DFT results

When an ordered monolayer of the alkyne C6H10 (R-C≡CH → RCC* + ½ H2, R = butyl) on adsorbate-free Cu(111) surface (grafting density 5.21 molecules/nm², 2 per simulation cell) is calculated with optB88-vdW on rev-vdW-DF2 geometries (remark: this kind of calculation missed its lab check; such changes were mostly too negative; noisy by about 0.05 eV), the change in work function on coating is -1.97 eV.

We ran optB88-vdW on rev-vdW-DF2 geometries on an ordered monolayer of the phosphonic acid C6H7O3P (R-PO(OH)2 → RPO3H* + H*, R = phenyl, H* on a surface anion) on clean monoclinic WO3(001) (grafting density 3.69 molecules/nm², 2 per simulation cell) (remark: this kind of calculation missed its lab check; such changes were mostly too negative; protons moved, so the layer isn't quite the equation's product) and found that its change in work function on coating (the step in the vacuum level, with no band bending) is -2.17 eV.

We ran r2SCAN+rVV10 on rev-vdW-DF2 geometries on an ordered monolayer of the silanetriol C6H8O3Si (O-H* + R-Si(OH)3 → O-Si(OH)2R* + H2O, R = phenyl) on β-phase Si3N4(0001) (areal densities: OH 6.0 nm⁻², NH 6.0 nm⁻²) (grafting density 2 molecules/nm², 1 per simulation cell) (remark: this kind of calculation missed its lab check; such changes were mostly too negative; the silanes aren't cross-linked) and found that its change in work function on coating (the step in the vacuum level, with no band bending) is -2.03 eV.

When an ordered monolayer of the thiol C11H22S (R-SH → RS* + ½ H2, R = undec-10-enyl) on adsorbate-free W(110) surface (grafting density 4.72 molecules/nm², 1 per simulation cell) is calculated with optB88-vdW on rev-vdW-DF2 geometries (remark: this kind of calculation missed its lab check; such changes were mostly too negative; noisy by about 0.05 eV), the change in work function on coating is -1.85 eV.

We ran optB88-vdW on rev-vdW-DF2 geometries on an ordered monolayer of the carboxylic acid C12H24O3 (R-COOH → RCOO* + ½ H2, R = 11-hydroxyundecyl) on adsorbate-free Mo(110) surface (grafting density 4.09 molecules/nm², 2 per simulation cell) (remark: this kind of calculation missed its lab check; such changes were mostly too negative; noisy by about 0.05 eV; a carboxylate has bent over, and binds through its carbon too) and found that its change in work function on coating is -1.25 eV.

When an ordered monolayer of the phosphonic acid C2H7O3P (R-PO(OH)2 → RPO3H* + H*, R = ethyl, H* on a surface anion) on clean monoclinic HfO2(-111) (grafting density 4.58 molecules/nm², 2 per simulation cell) is calculated with optB88-vdW on rev-vdW-DF2 geometries (remark: this kind of calculation missed its lab check; such changes were mostly too negative; a proton has passed between the heads, so the equation gives their average form), the change in work function on coating (the step in the vacuum level, with no band bending) is -1.35 eV.

We ran optB88-vdW on rev-vdW-DF2 geometries on an ordered monolayer of the phosphonic acid C12H11O3P (R-PO(OH)2 → RPO3H* + H*, R = biphenyl-4-yl, H* on a surface anion) on clean α-Al2O3(0001) surface (grafting density 2.56 molecules/nm², 1 per simulation cell) (remark: this kind of calculation missed its lab check; such changes were mostly too negative; protons moved, so the layer isn't quite the equation's product; includes a rearrangement of the surface) and found that its change in work function on coating (the step in the vacuum level, with no band bending) is -0.65 eV.

We ran optB88-vdW on rev-vdW-DF2 geometries on an ordered monolayer of the thiol C12H10S (R-SH → RS* + ½ H2, R = biphenyl-4-yl) on adsorbate-free Au(111) surface (grafting density 4.58 molecules/nm², 2 per simulation cell) (remark: this kind of calculation missed its lab check; without the metal adatoms that real thiolates bind; such changes were mostly too negative; noisy by about 0.05 eV; without the herringbone reconstruction) and found that its change in work function on coating is -1.39 eV.